Zr2ON2 (C2/m), Pd on Zr's site by DFT (r2SCAN) => defect emission linewidth (FWHM) at T = 300 K 0.60 eV, total Huang-Rhys (HR) factor of the defect centre 18.1
FeSi31(111) (I-43m), spin polarisation off by DFT (r2SCAN) (remark: may be polar) => surface formation energy 1.59 J/m²
RuSi31(321) (I-43m) by DFT (r2SCAN) (remark: may be polar) => surface formation energy 1.60 J/m²
Ca15CrS16 (I4/mmm) by DFT (r2SCAN) => theoretical density 2.66 g/cm3, energy relative to the most stable decomposition products 26 meV per atom, crystal binding energy relative to isolated atoms 4.90 eV per atom
BiZn16S15 (I-43m), spin polarisation off by DFT (r2SCAN) => ΔE_f -0.85 eV per atom
Zn16S15Cl (I-43m) by DFT (r2SCAN) => bulk elastic modulus 67 GPa
SrIr2Si2(001) (I4/mmm) by r²SCAN+rVV10 => surface formation energy 1.37 J/m²
Au2HfAl (Fm-3m), (111) surface by r²SCAN+rVV10 => work function Φ 4.66 eV
Ga27As26Te (F-43m) by DFT (r2SCAN) => calculated band gap E_g 0.00 eV
NbSi31 (I-43m) by DFT (r2SCAN) (remark: the magnetic order is undecided) => net spin moment 0.03 Bohr magnetons per atom
La2SbSe (P4/mmm) by r²SCAN+rVV10 => theoretical density 6.29 g/cm3, energy relative to the most stable decomposition products 18 meV per atom, crystal binding energy relative to isolated atoms 5.38 eV per atom, electronic density of states at the Fermi level N(E_F) 0.41 per eV per atom
InGa15N16 (P3m1), against: water by DD-RSH-CAM => calculated band gap energy E_g from DD-RSH-CAM 3.38 eV
YMg2Si2(110) (P4/mmm) by DFT (r2SCAN) => work function Φ 3.86 eV
ScAuAl(30-34) (P-62c) by DFT (r2SCAN) => work function Φ 3.83 eV
SrGaGeH (P3m1) by hybrid DFT (HSE06) => calculated minimum direct band gap 1.38 eV
ZrCu2Zn (Fm-3m) by r²SCAN+rVV10 => theoretical density 8.15 g/cm3, energy relative to the most stable decomposition products -2 meV per atom, crystal binding energy relative to isolated atoms 4.23 eV per atom, electronic density of states at the Fermi level N(E_F) 0.30 per eV per atom
β-V2O5 (P21/m) by r²SCAN+rVV10 => net spin moment 0.00 Bohr magnetons per atom
Mg26CrO27(001) (I4/mmm) by DFT (r2SCAN) => VBM depth below vacuum 1.72 eV
Sr2AuO2Br(0001) (R-3m) by r²SCAN+rVV10 => surface formation energy 0.63 J/m²
Na7Lu8AuS16 (C2) by hybrid DFT (HSE06) => cell volume per atom 22.3 Å3/atom
ScAu2 (I4/mmm) by DFT (r2SCAN) => theoretical density 13.27 g/cm3, energy relative to the most stable decomposition products -94 meV per atom, crystal binding energy relative to isolated atoms 4.50 eV per atom, electronic density of states at the Fermi level N(E_F) 0.34 per eV per atom
Y3Os8B6(011) (Fmmm) by r²SCAN+rVV10 => work function Φ 4.21 eV
Zr2Ir2Zn(112) (Immm) by DFT (r2SCAN) => surface formation energy 1.70 J/m²
Zn16SbS15 (I-43m) by DFT (r2SCAN) => site magnetic moment (max.) 0.16 μB, saturation magnetic polarisation J_s 0.02 T, abs(P(E_F)) 85 %